With DFT-r2SCAN, we obtain for ZrSnTe (space group P4/nmm) a zz component of the Zr electric-field-gradient tensor in its principal axis system of -5.89 ×10²¹ V/m², a Zr quadrupolar asymmetry parameter ηQ of 0.00, an abs(CQ) for Zr of 25.0 MHz, a highest ν_NQR(Zr) of 7.51 MHz, a zz component of the Sn electric-field-gradient tensor in its principal axis system of -18.7 ×10²¹ V/m² and a Sn quadrupolar asymmetry parameter ηQ of 0.00.
Calculations on Mg4ZnIn7 (space group P-3m1) with DFT-r2SCAN yield a modulus of rigidity (G) of 14.2 GPa, an elastic modulus (E) of 38.8 GPa, a lateral contraction ratio ν of 0.36, a theoretical density of 5.76 g/cm^3, a B of 46.9 GPa and a universal anisotropy index A^U of 0.68.
Calculations on YNi11Si (space group C2/m) with DFT-r2SCAN yield a N(EF) of 1.04 per eV per atom.
Calculations on Y3MgRh2 (space group P4/mmm) with DFT-r2SCAN yield an Y 4d PDOS at EF (states/eV/Y atom) of 0.55 and a Rh 4d PDOS at EF (states/eV/Rh atom) of 0.48.
With r2SCAN+rVV10, we obtain for Ga7Se10 (space group R32) an elastic tensor component C11 of 52.7 GPa, an elastic tensor component C12 of 13.5 GPa, an elastic tensor component C13 of 14.5 GPa, an elastic tensor component C33 of 78.0 GPa, an elastic tensor component C44 of 21.3 GPa and an elastic tensor component C14 of -2.5 GPa.
With r2SCAN+rVV10, we obtain for La3PTe2 (space group Immm) a bulk resistivity times mean free path along the axis where the product is largest of 31.9 ×10⁻¹⁶ Ω m².
Calculations on C22H30FeO4 (space group P-1) with r2SCAN+rVV10 yield a minimum H–C interatomic distance of 1.08 Å, a minimum C–O interatomic distance of 1.21 Å, a nearest-neighbour spacing d(C–C) of 1.42 Å and a minimum Fe–C interatomic distance of 2.03 Å.
Calculations on Mo5CrSi2 (space group P-4m2) with DFT-r2SCAN yield a magnetic polarization J of 0.073 T and a Fermi-level spin polarization of 6 %.